Computed values

Calculations on NiPtSn₂Zr₂ [Pm] with DFT-r2SCAN yield a mean Bader basin volume (Zr) of 15.0 Å³, a mean Bader basin volume (Ni) of 17.9 Å³, a mean Bader basin volume (Pt) of 26.3 Å³ and a mean Bader basin volume (Sn) of 24.1 Å³.